Calculated properties

We ran DFT-r2SCAN on AuPbO₂ in P-1, #2 and found that its density-of-states mass of the electrons is 0.90 mₑ, its density-of-states mass of the holes is 0.89 mₑ, its mean hole mass in r2SCAN is 0.68 mₑ, its electrons' least distance to the next band, among the states near their edge is 2.49 eV, its electron mass in the lightest direction is 0.24 mₑ and its electron mass in the heaviest direction is 2.51 mₑ.